At the OFR2 level, intermetallic PtPdNiAl [Pmmm] shows a density of electronic states g(E) within roughly 0.4 eV on either side of the Fermi level of 0.738 states/eV per atom, a spin polarization around the Fermi energy of -28.58 % and a largest local magnetic moment (spin contribution) of 0.480 μB.
At the DFT (PBEsol) level, lithium tungsten sulfide (Li2WS3) [R-3c] shows an average volume per atom of 14.9 Å^3/atom.
At the DFT (PBEsol) level, barium strontium cadmium antimonide (BaSrCd2Sb4) [P4/nmm] ((2+2) SL) shows an average volume per atom of 29.5 Å^3/atom.
At the TM level, LiCuGeSe3 [P1] (1 + 1 superlattice) (remark: doubtful: it includes the strain energy of another functional's geometry) shows an E_form of -0.47 eV/atom.